Simulation summary

HSE06 predicts that In-for-P substitution near the interface of Al2O3 with In-terminated InP(001) (7.8 Å into the InP from interface 2, the lower cation-terminated (001) face of InP against Al2O3, at a site bonded to 4 In) (remark: one site in one model; this method missed its lab check) has an isotropic hyperfine coupling constant A_iso of the 115In nucleus with the most spin density, charge state +1 of -187.4 MHz.
HSE06 predicts that a niobium dopant on a germanium site (Nb(Ge)) in rutile GeO2 (P42/mnm) (net spin 0 μB at charge +1 and 1 μB at charge 0) (remark: such values missed their lab check) has a free-to-bound emission linewidth at 0 K (hole capture in charge state 0) of 0.58 eV.
r2SCAN predicts that a defect pair of a boron dopant on a carbon site and a hydrogen interstitial defect (B(C)–H(i)) in 4H-SiC (on the quasi-cubic site of C, net spin 1 μB at charge -1 and 0 μB at charge -2) (remark: one charge is never the lowest (negative U); the pair isn't bound at some charges; such values missed their lab check) has a structural relaxation energy of the q = -1 state from the atomic positions of the q = -2 state of 0.91 eV.
r²SCAN on HSE06 geometries gives an iridium dopant on a titanium site (Ir(Ti)) in rutile TiO2 (P42/mnm) (charge +2, spin 3/2, about D2h symmetry, nucleus: Ti with 6 O at 1.86 to 2.06 Å, 3.06 Å from the atom with the most spin, mean of 2 alike) (remark: hardly checked against measurements for such a metal; in a test radical the isotropic part was over 25% off the all-electron value) an isotropic part of the ⁴⁷Ti hyperfine tensor of -3.94 MHz and a ⁴⁷Ti anisotropic hyperfine coupling b (A∥ = a + 2b) of -0.69 MHz.
r²SCAN+rVV10//rev-vdW-DF2 gives the reaction Ru(dmbd)(CO)3* → Ru(CO)3* + dmbd* on Al-terminated RuAl(100) precovered with 1.2 dmbd per nm² (1.61 nm² cell, dmbd: 2,3-dimethylbutadiene) (remark: the same calculation in rev-vdW-DF2 missed its lab check on clean surfaces' barriers; it binds differently on the clean surface; the clean surface's value is doubtful) a difference in gas-referenced transition-state energy between the covered and clean surfaces (covered − clean) of 0.25 eV.
HSE06 predicts that an Al vacancy near the interface of Al2O3 on Al0.25Ga0.75N(0001) (0.8 Å into the Al0.25Ga0.75N from interface 1, the Ga face, (0001), of Al0.25Ga0.75N against Al2O3, at a site bonded to 3 N + 1 O, Fermi level at the VBM of Al0.25Ga0.75N, against fcc Al) (remark: one site in one model; the defect moves or rebonds away from this site; includes a wider rearrangement of the stack; not converged with the cell's size; a hybrid's energy for a metal is a doubtful reference; not checked against measurements) has a ΔH_f (q = +4) of 3.55 eV and a ΔH_f (q = +3) of 3.82 eV.
HSE06 on r²SCAN geometries predicts that an O atom (bonded to 1 In and 4 Zn; to 1 In and 3 Zn without the defect; 3.31 Å from the defect) at an O vacancy (charge 0; the missing O was bonded to 5 Zn; nearest metals Zn at 1.7 Å, Zn at 1.8 Å, Zn at 2.0 Å, Zn at 2.1 Å and Zn at 2.5 Å) in amorphous In-Zn oxide (In:Zn = 1:2) (remark: such values missed their lab check; a learned potential made the glass; it may ionize in a larger cell) has a ¹⁷O quadrupolar coupling constant C_Q of 1.59 MHz.
rev-vdW-DF2 gives the band of the in-plane vibration of H bonded to three Ru (mixed with the up-and-down vibration of H bonded to three Ru; the higher in wavenumber of 2 such; 3 modes per cell) at the reacting site after the step SiH3* → SiH2* + H* (earlier: SiH4 dissociates at its bond to H) on Ru(0001) (clean) (1.0 nm² cell) (remark: not checked against measurements; other bonds also changed, which the equation doesn't show; the product may have lower forms) an IR band intensity per simulation cell (electric field along the surface normal) of 1.4 km/mol.
transition-state theory on PBEsol with r²SCAN+rVV10's prefactor predicts that a single Ti adatom at a close-packed step on the Ir(100) surface (remark: the same calculation in r2SCAN+rVV10 missed its lab check on barriers) has a per-path rate constant for adatom hopping on the terrace at 25 °C of 0.00018 s⁻¹, a per-path rate constant for adatom hopping on the terrace at 100 °C of 0.33 s⁻¹, a per-path rate constant for adatom hopping on the terrace at 250 °C of 1800 s⁻¹ and a per-path rate constant for adatom hopping on the terrace at 400 °C of 210000 s⁻¹.
r2SCAN gives a Zn atom (bonded to 4 O; 2.50 Å from the defect) at interstitial H (charge -1; as a hydroxyl; nearest metals Zn at 2.5 Å, Zn at 2.6 Å, Zn at 2.6 Å, Zn at 2.7 Å and In at 2.7 Å) in amorphous indium zinc oxide with an atomic In:Zn ratio of 1:5 (remark: such values missed their lab check; a learned potential made the glass; it may ionize in a larger cell; metals trap two of the electrons, and in HSE06 such forms are almost never as stable as charge +1; includes a lasting rearrangement of the glass) a C_Q(⁶⁷Zn) of -5.6 MHz and an EFG asymmetry parameter η of 0.53.
G0W0@ωB97X-D3(BJ)//ωB97X-D3(BJ) gives gaseous SbClBr (name: bromochloroantimony) (remark: not checked against measurements) a negative of the energy of occupied level 13 relative to vacuum, counted from the highest, degenerate levels grouped of 25.2 eV.
optB88-vdW//rev-vdW-DF2 predicts that the elementary step cyclo[CH2CH2CH2CH2CH2CH2CH2CH2]* → cyclo[CH2CH2CH2CH2CH2CH2CH2CH]* + H* on the Pt(111) surface (remark: the same calculation in rev-vdW-DF2 missed its lab check) has an E_TS − E_IS, with the adsorbed reactant as initial state of 0.81 eV and a transition-state energy relative to the gas-phase reactant of -0.17 eV.
r²SCAN ΔSCF on r²SCAN+rVV10 geometries predicts that a C atom (bonded to 2 H, N and C) of intact adsorbed HNEtMe on bare TiN(100) (coverage 0.86 per nm²) (remark: its lab check passed, but had no case like this; the hole is probably overscreened in this small cell) has a C 1s binding energy (referenced to the Fermi level, calibrated to one measured line) of 287.33 eV.
r²SCAN+rVV10 gives the ligand transfer F* + TiCl4 → Cl* + TiFCl3, which hands Cl to a top Al atom (originally bonded to 5 F; already with 1 Cl in place of as many F) on α-AlF3(01-12) at its fivefold-coordinated site (1.92 nm² cell) (remark: not checked against measurements; other bonds change too; the ligand ends on another atom) a ΔE_rxn (separated reactants → separated products) of 0.13 eV.
r²SCAN+rVV10//rev-vdW-DF2 predicts that SiH3N(CH3)2 adsorbed on Ru/Si-terminated CsCl-type RuSi(110) precovered with 2.1 tmm per nm² (0.97 nm² cell, tmm: trimethylenemethane) (remark: the same calculation in rev-vdW-DF2 missed its lab check on clean surfaces; an adsorbed state may be short-lived; it may split as it lands) has an energy of adsorption (negative = exothermic) of -2.05 eV and a change in adsorption energy relative to the clean surface (positive = weaker binding) of 0.27 eV.
r²SCAN+rVV10 predicts that the reaction Si-O + HCl → Si-Cl + H-O of one molecule with one Si-O bond in amorphous HfSiO4 (at one 1.65 Å bond picked as typical, with the attacked Si bonded to 4 O, and the leaving O to 1 Si and 2 Hf at angles of 125° and 137° to the bond, in the product) (remark: a learned potential made the glass; other bonds change too) has a distance of the departing oxygen atom from the attacked silicon atom of 3.01 Å, a Si–Cl_mol distance at the attacked Si of 2.14 Å, a distance between the Cl of the molecule and the transferred H of 2.54 Å and a distance of the transferred hydrogen atom from the leaving oxygen atom of 0.97 Å.
HSE06 predicts that Li on C's site in C (Fd-3m) (charge -2, spin 1/2, about C3v symmetry, nucleus: C with 4 C at 1.53 to 1.55 Å, 2.4 Å from the atom with the most spin, mean of 3 alike) has a smallest-magnitude principal value of the ¹³C hyperfine tensor of 23.6 MHz, an intermediate-magnitude principal value of the ¹³C hyperfine tensor of 23.9 MHz, a largest-magnitude principal value of the ¹³C hyperfine tensor of 36.3 MHz and a core-polarization correction to the ¹³C Fermi-contact hyperfine coupling of -3.99 MHz.
LDA predicts that an antiparallel bilayer of Sb2Te3 sliding from AbCaB CbAcB to AbCaB AcBaC stacking (sites lettered from the bottom, anions in capitals) (remark: the same calculation in r2SCAN+rVV10 missed its lab check) has a shear soliton width (Frenkel-Kontorova model) of 2.80 nm.
ωB97X-D3(BJ) predicts that the reaction of SiH2I2 with CH3C(O)OH to form SiH2IOC(CH3)(O) and HI in the gas phase has an entropy change of the reaction at 298 K and 1 bar of -17.9 J/(mol K) and a ZPE contribution to the enthalpy of reaction of -12.4 kJ/mol.
HSE06 predicts that a defect pair of a carbon dopant on an oxygen site and a copper interstitial defect (C(O)–Cu(i)) in alpha-quartz SiO2 (P3221) (net spin 1 μB at charge -2 and 0 μB at charge -3, in a metastable form at charge -2) (remark: one charge is never the lowest (negative U); an unsure charge correction; such barriers missed their lab check, and real ones can be far lower) has a classical barrier for electron capture at charge state -2 (configuration-coordinate diagram) of 0.14 eV and a nonradiative electron capture barrier in the Marcus approximation, charge state -2 before capture of 0.18 eV.
rev-vdW-DF2 predicts that the elementary step SiH3N(CH3)2* → SiH2N(CH3)2* + H* on the Si termination of NiSi2(111) at 15.6 nm⁻² Ni precoverage (1.15 nm² cell) has a Si-H separation at the saddle point for the dissociating bond of 3.07 Å, a magnitude of the TS imaginary frequency with the slab atoms held fixed of 402 cm-1, a net Bader charge of the adsorbate at the transition state of -0.31 e and a ZPVE correction to the forward barrier height of -0.06 eV.
PBEsol gives H diffusion along the coincidence interface of Mo(001) with TiN(001) (matched at 8:9 surface cells, rotated by 45°, TiN strained by -0.7% and -0.7%) (remark: the same calculation in r2SCAN missed its lab check; an idealized interface) a solute segregation energy from the preferred site in bulk molybdenum (negative for binding) of -0.83 eV.
LAK on r²SCAN geometries predicts that an O atom (bonded to 2 In and 2 Zn; 3.47 Å from the defect) at an O vacancy (charge 0; the missing O was bonded to 2 In and 2 Zn; nearest metals Zn at 1.8 Å, In at 1.9 Å, Zn at 2.1 Å, In at 2.4 Å and Ga at 3.4 Å) in amorphous InGaZnO_x (In/Ga/Zn molar ratio 4/2/3) (remark: such values missed their lab check; a learned potential made the glass) has a ¹⁷O quadrupolar coupling constant C_Q of 2.45 MHz.
r2SCAN gives a platinum dopant on a tantalum site (Pt(Ta)) in Aurivillius-phase SrBi2Ta2O9 (Cmc21) a distance between Pt and its nearest neighbor O in the +5 charge state of 1.87 Å, a Δr(Pt) from the lattice site, q = +5 of 0.14 Å, a distance between Pt and its nearest neighbor O in the +4 charge state of 1.88 Å, a Δr(Pt) from the lattice site, q = +4 of 0.13 Å, a distance between Pt and its nearest neighbor O in the +1 charge state of 1.86 Å and a Δr(Pt) from the lattice site, q = +1 of 0.10 Å.